* InAl₂Se₃ (C2/m): rVV10 volume 27.4 Å³ per atom
* Rb₂TeS₂ (Cmc2₁): LDA (remark: without LO-TO splitting) highest zone-center phonon frequency 303 cm⁻¹